First-principles data

Task: estimate the TASK result for an O vacancy near the interface of amorphous HfO2 on single-layer WS2 (interface 2, depth 3.0 Å into a-HfO2, 4 hafnium neighbors) (remark: one site in one model; shallow levels aren't counted; a nearby site is lower; a lower state of another sort isn't counted; a lower structure may be missing).
Answer: stable charge across the gap of monolayer WS2 2 e